First-principles data

| Compound | Symmetry | Theory | Volume-normalized absorption cross section of a small nanosphere in water (400–700 nm) [μm²/μm³] | Volume-normalized absorption cross section of a small nanosphere in water (700–1350 nm) [μm²/μm³] |
|---|---|---|---|---|
| yttrium aluminum carbide Y3AlC3 | Pmma | r²SCAN+rVV10 | 20 | 9.1 |
| Ni3RhPt2 | P4/mmm | r²SCAN | 12 | 3.0 |
| Mg2IrCu3 intermetallic | R-3m | r²SCAN | 17 | 5.0 |
| TaWC | P3m1 | r²SCAN | 13 | 4.6 |